Calculated properties

[r²SCAN+rVV10] NaCl-type AlN with 12.5% Li and 12.5% V substitution on the cation sublattice, 0 GPa, Al36Li6V6N48 quasirandom supercell, single configuration: mean Bader charge of Al = 2.54 e, mean Bader charge of V = 2.03 e, mean Bader charge of Li = 0.88 e, mean Bader charge of N = -2.27 e
[r²SCAN+rVV10] wurtzite AlN:Mg,Hf (25 cation% Mg, 25 cation% Hf, substituted as whole cation columns along c), fully relaxed Al24Mg12Hf12N48 supercell: mean Bader charge of Al = 2.50 e, mean Bader charge of Mg = 1.70 e, mean Bader charge of Hf = 2.34 e, mean Bader charge of N = -2.26 e
[r²SCAN+rVV10] sphalerite-structure AlN:(Sr,Si) with 12.5 at.% Sr and 12.5 at.% Si relative to all cations, 0 GPa, Al36Sr6Si6N48 quasirandom supercell, single configuration: mean Bader charge of Al = 2.48 e, mean Bader charge of Si = 3.11 e, mean Bader charge of Sr = 1.41 e, mean Bader charge of N = -2.43 e
[r²SCAN+rVV10] layered hexagonal AlN co-doped with 12.5 cat% Ca and 12.5 cat% Sn, held flat, 0 GPa, Al36Ca6Sn6N48 quasirandom supercell, single configuration: mean Bader charge of Al = 2.51 e, mean Bader charge of Sn = 2.12 e, mean Bader charge of Ca = 1.40 e, mean Bader charge of N = -2.32 e